Computed values

| crystal | symmetry | system | functional | remark | ¹⁷O isotropic hyperfine coupling constant [MHz] | axial component of the ¹⁷O hyperfine tensor, (A∥ − A_iso)/2 [MHz] | electric quadrupole interaction constant eQV_zz/h of O-17 [MHz] | local spin population from Voronoi analysis [electrons] |
|---|---|---|---|---|---|---|---|---|
| α-Al₂O₃ | R-3c | Ca-C pair (CaAl–CAl), charge -3, spin 1/2, about C1 symmetry, nucleus: O with 3 Al at 1.75 to 1.83 Å, 2.4 Å from the atom with the most spin | DD-PBE0 on HSE06 geometries | - | -53.6 | -9.83 | 3.53 | 0.060 |
| monoclinic HfO₂ | P2₁/c | vacancy-Ba pair (VO–BaHf), charge +1, spin 1/2, on the O site with 3 Hf at a mean 2.08 Å, about C1 symmetry, nucleus: O with 3 Hf at 2.05 to 2.18 Å and 1 O at 2.31 Å, 2.31 Å from the atom with the most spin | DD-PBE0 on HSE06 geometries | this charge is never the stable one | -38.4 | -39.4 | -3.38 | 0.237 |